At the HSE06 level, Tl₂KRbBr₄ (space group P2/m) shows a formation energy per atom of -1.45 eV per atom.

At the MACE-MPA-0 (machine-learned potential) level, Hf₃SiC (space group Pm3̄m) shows a formation energy per atom of -0.44 eV per atom.